First-principles data

With r²SCAN, we obtain for Hg incorporated on the Ga sublattice in wurtzite gallium nitride (spin state with total moment 2 μB for defect charge +1 and 1 μB for defect charge 0) (remark: one charge would lose its carrier to a band; the carrier changes its orbital on the way; from an extrapolated curve; such barriers missed their lab check, and real ones can be far lower) a Marcus capture barrier (hole capture at charge 0) of 0.07 eV.

With HISS, we obtain for Ti incorporated on the Si sublattice neighboring the C vacancy in 4H-silicon carbide (at the h site of C and the k site of Si, spin moment 1 μB in charge state +1 and 0 μB in charge state 0) (remark: the spin is unsure; a lower electronic state was found; such barriers missed their lab check, and real ones can be far lower) a Marcus capture barrier (electron capture at charge +1) of 0.92 eV, a classical capture barrier from the configuration-coordinate curves (hole capture at charge 0) of 0.76 eV and a Marcus capture barrier (hole capture at charge 0) of 0.59 eV.

Calculations on a substitutional Pd atom in diamond cubic silicon (spin state with total moment 1 μB for defect charge +1 and 0 μB for defect charge 0) with r²SCAN (remark: the spin is unsure; such barriers missed their lab check, and real ones can be far lower) yield a Marcus capture barrier (hole capture at charge 0) of 0.01 eV.

With HSE06, we obtain for a native O interstitial in α-alumina (spin state with total moment 1 μB for defect charge +1 and 0 μB for defect charge 0) (remark: the carrier changes its orbital on the way; such barriers missed their lab check, and real ones can be far lower) a Marcus capture barrier (hole capture at charge 0) of 0.03 eV.

Calculations on Ta at an interstitial site in monoclinic hafnium oxide in P21/c, monoclinic (spin state with total moment 0 μB for defect charge +5 and 1 μB for defect charge +4) with r²SCAN (remark: the same atoms are lower as another defect; an unsure charge correction; such barriers missed their lab check, and real ones can be far lower) yield a Marcus capture barrier (electron capture at charge +5) of 1.37 eV.

Calculations on Au at an interstitial site in α-quartz silica in P3221, trigonal (total magnetic moment 1 μB for q = 0 and 0 μB for q = -1, metastable configuration at q = 0) with HSE06 (remark: one charge is never the lowest (negative U); such barriers missed their lab check, and real ones can be far lower) yield a Marcus capture barrier (hole capture at charge -1) of 1.24 eV.

Calculations on a substitutional Fe atom in germanium-I (total magnetic moment 2 μB for q = 0 and 3 μB for q = -1, metastable configuration at q = -1) with DD-r2SCAN (remark: the spin is unsure; may be a broken-symmetry spin state; a lower electronic state was found; depends on the cell's size; other motions may carry the capture; such barriers missed their lab check, and real ones can be far lower) yield a Marcus capture barrier (hole capture at charge -1) of 0.13 eV.

Calculations on Re on Ga's site in InGaZnO4 in P2/m (with its cations ordered, net spin 0 μB at charge +4 and 1 μB at charge +3) with DD-r2SCAN (remark: an unsure charge correction; the carrier changes its orbital on the way; such barriers missed their lab check, and real ones can be far lower) yield a Marcus capture barrier (electron capture at charge +4) of 0.94 eV, a classical capture barrier from the configuration-coordinate curves (hole capture at charge +3) of 0.00 eV and a Marcus capture barrier (hole capture at charge +3) of 0.00 eV.

Calculations on K on Zn's site in wurtzite ZnO in P63mc (net spin 1 μB at charge 0 and 0 μB at charge -1) with DD-r2SCAN (remark: from an extrapolated curve; such barriers missed their lab check, and real ones can be far lower) yield a Marcus capture barrier (electron capture at charge 0) of 0.71 eV, a classical capture barrier from the configuration-coordinate curves (hole capture at charge -1) of 0.00 eV and a Marcus capture barrier (hole capture at charge -1) of 0.00 eV.

With DD-r2SCAN, we obtain for Si incorporated on the Zr sublattice in monoclinic zirconia in P21/c, monoclinic (total magnetic moment 0 μB for q = 0 and 1 μB for q = -1, metastable configuration at q = 0) (remark: other motions may carry the capture; the host also self-traps holes; from an extrapolated curve; such barriers missed their lab check, and real ones can be far lower) a Marcus capture barrier (hole capture at charge -1) of 0.96 eV.

Calculations on a substitutional Al atom in diamond (carbon) (spin state with total moment 1 μB for defect charge 0 and 0 μB for defect charge -1) with HSE06 (remark: other motions may carry the capture; the carrier changes its orbital on the way; such barriers missed their lab check, and real ones can be far lower) yield a Marcus capture barrier (hole capture at charge -1) of 0.52 eV.

Calculations on Au on Si's site in β-Si3N4 in P63/m (net spin 1 μB at charge 0 and 0 μB at charge -1) with HSE06 (remark: the spin is unsure; such barriers missed their lab check, and real ones can be far lower) yield a Marcus capture barrier (hole capture at charge -1) of 0.16 eV.